{"compound": "orthorhombic HfZrN2", "space_group": "Pmmn", "system": "(001) slab, 5.5 Å film", "method": "DFT-r2SCAN", "vacuum work function [eV]": 3.71}
{"compound": "orthorhombic Fe3Co", "space_group": "Immm", "system": "(010) slab, 4.0 Å film", "method": "DFT-PBEsol", "vacuum work function [eV]": 4.83}
{"compound": "TaB", "system": "(001) slab, about 8 Å thick, with Mo for the outermost Ta", "method": "RPBE", "vacuum work function [eV]": 3.93}
{"compound": "tetragonal TaGa2Al", "space_group": "I-4m2", "system": "(100) slab, 7.6 Å film", "method": "DFT-PBEsol", "vacuum work function [eV]": 4.51}
{"compound": "orthorhombic FeNiB2", "space_group": "Pmn2_1", "system": "(100) slab, 4.6 Å film", "method": "RPBE", "remark": "doubtful", "vacuum work function [eV]": 4.78}
{"compound": "hexagonal HfSn2", "space_group": "P6_222", "system": "(0001) slab, 5.1 Å film", "method": "DFT-PBEsol", "vacuum work function [eV]": 3.95}
{"compound": "tetragonal WGeSi", "space_group": "I4mm", "system": "(110) slab, 4.6 Å film", "method": "DFT-PBEsol", "vacuum work function [eV]": 4.56}
{"compound": "monoclinic HfTaSe4", "space_group": "P2/m", "system": "two-dimensional structure, 1 layer", "method": "PBE+D3(BJ)", "vacuum work function [eV]": 4.78}